DFT results

Calculations on a Ga atom (bonded to 4 O at 1.83 to 1.89 Å) in reduced-density amorphous InGaZnO<sub>4</sub> (ρ = 4.75 g cm⁻³) (quenched, defect-free, sample ID 2) with LAK on r²SCAN geometries (remark: such values missed their lab check; a learned potential made the glass; the sign means little, as η is near 1) yield a quadrupole coupling C_Q of ⁷¹Ga of 15.7 MHz.